We ran r²SCAN on Sr$_{2}$CaNi$_{3}$Si$_{6}$ [C2/m] and found that its density is 4.200 g/cm^3, its nearest-neighbor distance averaged over all atoms is 2.526 Å, its a-axis length is 6.742 Å, its unit-cell parameter b is 11.68 Å, its c-axis length is 6.058 Å and its lattice parameter β (conventional cell) is 111.8 °. We ran r²SCAN on La$_{3}$YB$_{4}$S$_{12}$ [Pm] and found that its density is 3.289 g/cm^3, its nearest-neighbor distance averaged over all atoms is 2.073 Å, its a-axis length is 6.098 Å, its unit-cell parameter b is 10.04 Å, its c-axis length is 7.696 Å and its lattice parameter β (conventional cell) is 90.25 °.